Simulation summary

1. CaTi2O4 (space group Cmcm): r2SCAN meta-GGA density of states within about 0.4 eV of the Fermi level 0.404 states/eV per atom
2. Al6Cu3Rh (space group P3m1), substitutional Ga on the Al site (GaAl) (site 1 of 6), substitution level 1/18: OFR2 density of states within about 0.4 eV of the Fermi level 0.193 states/eV per atom
3. Co2Al3 (space group I4/mmm), Mn substituting for Co, 1 in 10: r2SCAN meta-GGA density of states within about 0.4 eV of the Fermi level 0.247 states/eV per atom, spin polarisation near the Fermi level 35.51 %, net spin moment of the cell 9.415 μB, largest spin moment on one atom 3.252 μB
4. Ti2WCo9 (space group R3m): r2SCAN meta-GGA density of states within about 0.4 eV of the Fermi level 0.979 states/eV per atom
5. Fe3Sn (space group P63/mmc), V substituting for Sn, 1 in 6: r2SCAN meta-GGA (remark: doubtful) density of states within about 0.4 eV of the Fermi level 0.687 states/eV per atom, spin polarisation near the Fermi level -45.34 %, net spin moment of the cell 41.95 μB, largest spin moment on one atom 2.555 μB
6. ZrRu2Sn (space group Fm-3m): GGA-PBEsol density of states within about 0.4 eV of the Fermi level 0.204 states/eV per atom
7. CInScTi2 (space group P4/mmm), neutral In vacancy (VIn), 30-atom host supercell: GGA-PBEsol density of states within about 0.4 eV of the Fermi level 0.835 states/eV per atom
8. Hf2S2Se4Ti (space group P-3m1), neutral Ti antisite on the Hf site (TiHf), 36-atom host supercell: HSE06+D3(BJ) (remark: doubtful: the average over energy may be far from the value at the Fermi level itself, and can even change the other way) density of states within about 0.4 eV of the Fermi level 0.087 states/eV per atom